DFT results

- HfZr [P-6m2]: r2SCAN cell volume per atom 22.9 Å^3/atom